| Crystal | Space group | Case | Theory | Remark | Result | lab value |
|---|---|---|---|---|---|---|
| tetragonal chromium(II) bromide | P42/mnm | - | DFT-LDA | - | largest local spin magnetic moment μ_spin 3.501 μ_B | - |
| tetragonal lead titanate | - | - | LAK | doubtful: it includes the strain energy of another functional's geometry | E_f -2.66 eV per atom | formation enthalpy = -1198.7 kJ/mol (macedonite, 298.15 K) |
| orthorhombic SnHf2SiO8 | Imm2 | - | GGA-PBEsol | - | harmonic mean of the directional hole effective masses 1.688 mₑ | - |
| rhombohedral In2PSb | R3m | - | r²SCAN+D3(BJ) | - | DOS within ~0.2 eV of EF 0.032 states/eV per atom | - |
| GaBAsP | R3m | +1.5% uniaxial strain along [1-100], other dimensions held | DFT-LDA | - | computed minimum vertical band gap 1.047 eV | - |
| Hf2GeSiTe2 | P-4m2 | - | GGA-PBE | doubtful: it relaxed to a cell whose proportions differ from the given one's by over 8% | DOS within ~0.2 eV of EF 0.234 states/eV per atom | - |
| cubic strontium stannate | - | - | RPBE | doubtful: it includes the strain energy of another functional's geometry | E_f -2.01 eV per atom | - |
| trigonal TiHf2O6 | P-3m1 | - | PW91 | - | average electron effective mass 2.00 mₑ | - |
| Ti2PdCoSi4 | Pm | - | WC | - | DOS within ~0.2 eV of EF 0.370 states/eV per atom | - |
| rhombohedral AlGa6Sb7 | R3m | - | PBE+D3 | doubtful: it includes the strain energy of another functional's geometry | E_f -0.17 eV per atom | - |
| cubic rubidium hexachloroplumbate | Fm-3m | - | GGA-PBEsol | - | E_f -1.35 eV per atom | formation enthalpy = -1293 kJ/mol (single crystal, 298 K) |
| cubic PbZrO3 | Pm-3m | started as Pm-3m | DFT-LDA | doubtful: it includes the strain energy of another functional's geometry | E_f -2.82 eV per atom | - |
| hexagonal Al3Nb3C5 | P63/mmc | in the Hf3Al3C5 lattice | GGA-PBE | - | DOS within ~0.4 eV of EF 0.327 states/eV per atom | - |
| orthorhombic SnZnLa | Ima2 | -1.6% [010] uniaxial strain | GGA-PBEsol | - | V/N 25.1 Å3/atom | - |
| trigonal MoSSe | P3m1 | - | HSE06@PBE | - | computed minimum vertical band gap 1.350 eV | - |
| BaSrO2 | R-3m | -1.2% biaxial strain in the (11-20) plane | AM05 | - | elastic strain energy 2.749 meV/atom; mean in-plane stress σ∥ (positive = tensile) -1.961 GPa | - |
| InGaAl4N6 | Cm | -0.75% uniaxial strain along [100] | GGA-PBEsol | - | computed electronic band gap 2.32 eV | - |
| Na2SiO3 | Cmc21 | - | HSE06@PBE | - | computed electronic band gap 5.68 eV | - |
| MgCdZn2Te4 | P-4m2 | - | GGA-PBE | - | average electron effective mass 0.10 mₑ | - |
| orthorhombic TiGd2N3 | Immm | - | SevenNet-0 (machine-learned potential) | - | min. optical phonon freq. at Γ (imag. as negative) -277.5 cm-1 | - |
| monoclinic AlIn5Sb6 | Cm | - | GGA-PBEsol | - | average In-site bond length (4 nearest neighbors) 2.817 Å | - |
| rhombohedral NbTaLi2O6 | R-3 | 2 GPa | GGA-PBE | - | harmonic mean of the directional hole effective masses 1.687 mₑ | - |
| tetragonal NaNbO3 | P4/mbm | - | RPBE | doubtful: it includes the strain energy of another functional's geometry | energy relative to the Pm-3m phase 5.05 meV/atom | - |
| tetragonal Cd2SeTe | P-4m2 | - | GGA-PBE | - | energy relative to the P3m1 phase -4.14 meV/atom | - |